Simulation summary

r2SCAN meta-GGA predicts that a Pd_{Hf} center in monoclinic hafnia (#14) (charge state -2) (remark: such values missed their lab check, which had only other elements; the frozen core may make Hf's shifts 10 to 20% too large) has a Hf 4f binding energy shift relative to defect-free bulk in the initial-state approximation (single atom 4.0 Å from the defect centre) of -0.72 eV, a Hf 4f binding energy shift relative to defect-free bulk in the initial-state approximation (single atom 4.1 Å from the defect centre) of -0.56 eV and a Hf 4f binding energy shift relative to defect-free bulk in the initial-state approximation (single atom 4.5 Å from the defect centre) of -0.51 eV.